{"compound": "hexagonal titanium niobium molybdenum nitride TiNbMo₂N₄", "space_group": "P6̄m2", "method": "HISS", "density of states within about 0.2 eV of the Fermi level [states/eV per atom]": 0.290}
{"compound": "monoclinic BaCrO₆Se", "space_group": "C2", "system": "neutral Ne at an interstitial site (Neᵢ), 27-site supercell", "method": "PBEsol+DMFT", "largest lasting moment of a d shell in the paramagnet [μB]": 1.994, "largest instantaneous moment of a d shell [μB]": 2.349}